DFT results

- BaPd(PO4)2 (R-3): r²SCAN elastic modulus c15 3.9 GPa
- Ca2CrNbO6 (P21/c): r2SCAN+U elastic modulus c44 109 GPa, elastic modulus c55 95.3 GPa, elastic modulus c66 115 GPa, elastic modulus c15 -0.2 GPa, elastic modulus c25 -3.4 GPa, elastic modulus c35 7.8 GPa
- Re2SeS3 (P-1): r2SCAN+rVV10 elastic modulus c24 -0.6 GPa, elastic modulus c25 0.0 GPa, elastic modulus c26 3.6 GPa, elastic modulus c34 0.5 GPa, elastic modulus c35 -0.2 GPa, elastic modulus c36 -0.1 GPa
- CoIrGe4 (P4/mmm): r²SCAN elastic modulus c11 193 GPa, elastic modulus c12 107 GPa, elastic modulus c13 131 GPa, elastic modulus c33 204 GPa, elastic modulus c44 35.8 GPa, elastic modulus c66 30.2 GPa
- SrPd3Pt2 (P6/mmm): r²SCAN elastic modulus c11 182 GPa, elastic modulus c12 95.5 GPa, elastic modulus c13 108 GPa, elastic modulus c33 288 GPa, elastic modulus c44 63.2 GPa
- C24H30B2N2O2 (P-1): r2SCAN+rVV10 elastic modulus c24 0.1 GPa, elastic modulus c25 2.9 GPa, elastic modulus c26 -3.5 GPa, elastic modulus c34 -1.1 GPa, elastic modulus c35 -2.1 GPa, elastic modulus c36 0.1 GPa
- Pd6PtAu (C2/m): r²SCAN elastic modulus c11 261 GPa, elastic modulus c12 166 GPa, elastic modulus c13 140 GPa, elastic modulus c22 236 GPa, elastic modulus c23 169 GPa, elastic modulus c33 256 GPa
- LaYRu2Sn2 (Cm): r²SCAN elastic modulus c11 110 GPa, elastic modulus c12 56.6 GPa, elastic modulus c13 51.8 GPa, elastic modulus c22 141 GPa, elastic modulus c23 43.5 GPa, elastic modulus c33 147 GPa
- Mg6Ga5N (R-3c): r²SCAN elastic modulus c11 82.8 GPa, elastic modulus c12 51.2 GPa, elastic modulus c13 45.1 GPa, elastic modulus c33 95.3 GPa, elastic modulus c44 36.7 GPa, elastic modulus c14 9.5 GPa
- Sc5NiCu4 (P4/mmm): r²SCAN elastic modulus c11 151 GPa, elastic modulus c12 76.2 GPa, elastic modulus c13 71.9 GPa, elastic modulus c33 155 GPa, elastic modulus c44 48.2 GPa, elastic modulus c66 48.5 GPa
- Cr5O2(PO4)2 (P-1): r2SCAN+U elastic modulus c11 91.4 GPa, elastic modulus c12 57.1 GPa, elastic modulus c13 59.0 GPa, elastic modulus c22 198 GPa, elastic modulus c23 74.1 GPa, elastic modulus c33 170 GPa
- Zr3TaSi2 (Fmm2): r²SCAN elastic modulus c44 93.9 GPa, elastic modulus c55 136 GPa, elastic modulus c66 131 GPa
- BaSr14Mg (Amm2): r²SCAN elastic modulus c11 27.4 GPa, elastic modulus c12 3.6 GPa, elastic modulus c13 4.6 GPa, elastic modulus c22 20.8 GPa, elastic modulus c23 11.7 GPa, elastic modulus c33 18.9 GPa
- Mn5Ti(PO4)6 (P1): r2SCAN+U elastic modulus c11 223 GPa, elastic modulus c12 100 GPa, elastic modulus c13 93.3 GPa, elastic modulus c22 228 GPa, elastic modulus c23 86.0 GPa, elastic modulus c33 183 GPa
- Sc7Zr2 (Cmcm): r²SCAN elastic modulus c11 113 GPa, elastic modulus c12 41.8 GPa, elastic modulus c13 40.7 GPa, elastic modulus c22 118 GPa, elastic modulus c23 38.8 GPa, elastic modulus c33 105 GPa
- AgTeO3 (P21/c): r²SCAN elastic modulus c44 37.1 GPa, elastic modulus c55 30.1 GPa, elastic modulus c66 15.5 GPa, elastic modulus c15 -6.1 GPa, elastic modulus c25 5.4 GPa, elastic modulus c35 -6.7 GPa
- La6AuSe5 (C2/m): r2SCAN+rVV10 elastic modulus c44 49.4 GPa, elastic modulus c55 50.7 GPa, elastic modulus c66 35.2 GPa, elastic modulus c15 -21.2 GPa, elastic modulus c25 21.2 GPa, elastic modulus c35 0.5 GPa
- CaYAgSe3 (P21/m): r2SCAN+rVV10 elastic modulus c46 3.3 GPa
- ordered Zr0.75Ti0.25Mn2 (P1): r²SCAN elastic modulus c24 -5.9 GPa, elastic modulus c25 -0.8 GPa, elastic modulus c26 -0.2 GPa, elastic modulus c34 3.8 GPa, elastic modulus c35 0.6 GPa, elastic modulus c36 2.3 GPa
- BaSr6Mg (Amm2): r²SCAN elastic modulus c44 0.6 GPa, elastic modulus c55 11.6 GPa, elastic modulus c66 11.4 GPa
- ZnRhSnS4 (Imma): r²SCAN elastic modulus c11 119 GPa, elastic modulus c12 46.3 GPa, elastic modulus c13 74.2 GPa, elastic modulus c22 145 GPa, elastic modulus c23 71.6 GPa, elastic modulus c33 115 GPa
- C17H13FO2 (P-1): r2SCAN+rVV10 elastic modulus c24 6.4 GPa, elastic modulus c25 3.5 GPa, elastic modulus c26 5.0 GPa, elastic modulus c34 3.1 GPa, elastic modulus c35 1.0 GPa, elastic modulus c36 -0.6 GPa
- Fe2V2O7 (C2/m): r2SCAN+U elastic modulus c11 164 GPa, elastic modulus c12 95.6 GPa, elastic modulus c13 105 GPa, elastic modulus c22 132 GPa, elastic modulus c23 102 GPa, elastic modulus c33 174 GPa
- Na2ZnCoF6 (P21/c): r2SCAN+U elastic modulus c44 35.5 GPa, elastic modulus c55 26.9 GPa, elastic modulus c66 38.9 GPa, elastic modulus c15 0.5 GPa, elastic modulus c25 1.5 GPa, elastic modulus c35 -1.8 GPa
- Y3Mg3Pd2Zn (P-62m): r²SCAN elastic modulus c11 91.2 GPa, elastic modulus c12 46.9 GPa, elastic modulus c13 66.0 GPa, elastic modulus c33 83.7 GPa, elastic modulus c44 38.3 GPa
- Ta3Mo3N4 (P4mm): r²SCAN elastic modulus c11 609 GPa, elastic modulus c12 262 GPa, elastic modulus c13 182 GPa, elastic modulus c33 532 GPa, elastic modulus c44 138 GPa, elastic modulus c66 275 GPa
- Mg4Cu2Ga3 (C2/m): r²SCAN elastic modulus c11 78.7 GPa, elastic modulus c12 47.8 GPa, elastic modulus c13 41.2 GPa, elastic modulus c22 132 GPa, elastic modulus c23 45.6 GPa, elastic modulus c33 111 GPa
- MnSb2N4H8S4 (C2/c): r2SCAN+rVV10 elastic modulus c46 6.6 GPa
- Tl2(C2H2O4)(C2O4) (P21/c): r2SCAN+rVV10 elastic modulus c44 13.1 GPa, elastic modulus c55 8.6 GPa, elastic modulus c66 8.3 GPa, elastic modulus c15 -1.2 GPa, elastic modulus c25 -1.0 GPa, elastic modulus c35 0.0 GPa
- HfZrZn3 (Cmcm): r²SCAN elastic modulus c44 80.8 GPa, elastic modulus c55 96.0 GPa, elastic modulus c66 71.5 GPa
- C16H16 (P-4n2): r2SCAN+rVV10 elastic modulus c11 19.3 GPa, elastic modulus c12 15.0 GPa, elastic modulus c13 3.3 GPa, elastic modulus c33 45.0 GPa, elastic modulus c44 0.9 GPa, elastic modulus c66 8.8 GPa
- Sc2Zr2N3 (C2/m): r²SCAN elastic modulus c46 10.7 GPa